Simulation summary

| compound | case | theory | remark | Arrhenius activation energy of molecular desorption (250 °C) [eV] | log10 of the rate constant of molecular desorption in s⁻¹ (150 °C) | log10 of the rate constant of molecular desorption in s⁻¹ (250 °C) | log10 of the rate constant of molecular desorption in s⁻¹ (350 °C) |
|---|---|---|---|---|---|---|---|
| amorphous HfO<sub>2</sub> with 6.7 OH/nm² | HfCl4 adsorbed on a full inhibitor layer of 1,3-dimethylimidazol-2-ylidene (bound by IMe + H* → C5H9N2*; 0.8 per nm²), 1.19 nm² of surface per supercell | transition-state theory on rev-vdW-DF2//r²SCAN+rVV10 | not checked against measurements; one patch of a glass that a learned potential made; with estimated vibrations | 2.80 | -15.2 | -8.8 | -4.4 |